Computed values

crystal	case	theory	remark	C_Q(¹⁷O) [MHz]	asymmetry parameter of the nuclear quadrupole interaction
amorphous InGaZnO$_{4}$ with a low mass density of 5.24 g cm⁻³	O atom (bonded to 1 In, 1 Ga and 1 Zn; 3.82 Å from the defect) at interstitial H (charge -1; as a hydroxyl; nearest metals Ga at 2.3 Å, Zn at 2.6 Å, Ga at 2.7 Å, Ga at 3.0 Å and In at 3.6 Å)	r2SCAN meta-GGA	such values missed their lab check; a learned potential made the glass; metals trap two of the electrons, and in HSE06 such forms are almost never as stable as charge +1; the sign means little, as η is near 1	4.46	0.91